Simulation summary

Compound & Method & Separation between the H and Si atoms of the second reactant's reacting bond [Å] & Mayer bond order of the second reactant's reacting hydrogen–silicon bond \\
\hline
gas-phase silylation NiCp(NO) + SiH4 → Ni(SiH3)(NO) + CpH & ωB97X-D3(BJ) & 1.48 & 0.96 \\